BeCdSi$_2$As$_4$ in I$\bar{4}$, #82, -2.25% [001] uniaxial strain, lateral dimensions fixed
functional: r2SCAN meta-GGA
lowest optical phonon at the zone centre (negative if imaginary): 76.55 cm⁻¹

FeCoNiPt in Pmmm, #47
functional: HSE06 hybrid DFT
density of states within about 0.4 eV of the Fermi level: 0.302 states/eV per atom
spin polarisation near the Fermi level: -46.64 %
largest spin moment on one atom: 3.495 μB
energy of mixing from FeCoNi2 and FeCoPt2 in the P4/mmm structure: -48.80 meV/atom

Al$_5$P$_2$As$_3$ in I$\bar{4}$m2, #119
functional: DFT (PBEsol)
energy of formation: -0.49 eV/atom

LuCo$_2$B$_2$ in Fddd, #70
functional: r2SCAN meta-GGA
volume: 11.5 Å³/atom